Simulation summary

unsupported 6-cation-layer (100) slab cleaved from ferroelectric o-HfO2 (Pca21), polar axis c, 1×2 cell, bare, doped with 1 N for O and 1 F for O per 51 Å² cell, dopants in the outermost cation layer by PBEsol on r2SCAN+rVV10 geometries (remark: the same calculation in r2SCAN+rVV10 missed its lab check; the doped film is only metastable with the dopants in the middle) => segregation energy from the film's middle (negative if favorable) -0.925 eV per N
unsupported 6-cation-layer (100) slab cleaved from ferroelectric o-ZrO2 (Pca21), polar axis c, 1×2 cell, bare, doped with 1 N for O and 1 F for O per 51 Å² cell, dopants in the outermost cation layer by one-shot HSE06 on r2SCAN+rVV10 orbitals and geometries (remark: the same calculation in r2SCAN+rVV10 missed its lab check; the doped film is only metastable with the dopants in the middle) => segregation energy from the film's middle (negative if favorable) -0.875 eV per N
freestanding anatase (I41/amd) TiO2 (101) slab with 6 cation layers, 2×1 cell, bare, 2 N on O sites and 1 O vacancy per 39 Å² cell, dopants in the second cation layer by PBEsol on r2SCAN+rVV10 geometries (remark: the same calculation in r2SCAN+rVV10 missed its lab check) => segregation energy from the film's middle (negative if favorable) 0.004 eV per N
m-Hf0.5Zr0.5O2 (001) slab in vacuum (P21/c, 6 cation layers), Hf and Zr in alternate planes, 2×1 cell, bare, doped with 2 N for O and 1 O vacancy per 53 Å² cell, dopants in the outermost cation layer at the face with the lower vacuum level before doping by r2SCAN on r2SCAN+rVV10 geometries (remark: the same calculation in r2SCAN+rVV10 missed its lab check; the doped film is only metastable with the dopants in the middle) => segregation energy from the film's middle (negative if favorable) -0.632 eV per N
β-Ga2O3 film (C2/m phase, (100) orientation, free-standing, 6 cation layers), indexed on a 12.2 × 3.0 × 5.8 Å cell, 2×1 cell, bare, doped with 2 N for O and 1 O vacancy per 35 Å² cell, dopants in the outermost cation layer by r2SCAN on r2SCAN+rVV10 geometries (remark: the same calculation in r2SCAN+rVV10 missed its lab check) => segregation energy from the film's middle (negative if favorable) 0.028 eV per N